Computed values

Compound & Case & Method & Remark & Result \\
\hline
non-crystalline Ga-Zn oxide of metal composition Ga:Zn = 1:1 & O atom (bonded to 3 Ga; 3.63 Å from the defect) at interstitial H (charge -1; as H on metal; nearest metals Zn at 1.7 Å, Zn at 1.8 Å, Ga at 2.5 Å, Zn at 3.1 Å and Ga at 3.3 Å) & HSE06 on r2SCAN geometries & such values missed their lab check; a learned potential made the glass; usually not the lowest form at this charge & C_Q(¹⁷O) 5.56 MHz \\
bare Ru(0001) slab & reaction [S]* + Ru(tmm)(CO)3 → [S]Ru(tmm)(CO)2* + CO (Ru(tmm)(CO)3 = tricarbonyl(trimethylenemethane)ruthenium) at a full inhibitor layer of benzenethiol (bound by PhSH → C6H5* + S* + ½ H2; 1.9 per nm²), 1.57 nm² cell, gas at 10 Pa & transition-state theory on r2SCAN+rVV10 & not checked against measurements; an unconfirmed saddle; with estimated vibrations & log10 of the first-order pre-exponential factor for reaction of the adsorbed species in s⁻¹ at 250 °C 12.5; log k (base 10, k in s⁻¹) for the surface reaction from the adsorbed state at 250 °C -1.5 \\
Σ77 (8-23)[11-2] symmetric tilt grain boundary in bcc W & - & r²SCAN & this method missed its lab check & GB energy 2.844 J/m^2; excess volume per unit area 0.32 Å \\
gaseous SiCl3SiClSiCl3 & - & ωB97M-V//ωB97X-D3(BJ) & not checked against measurements & AIE (cation rearranges) 7.40 eV \\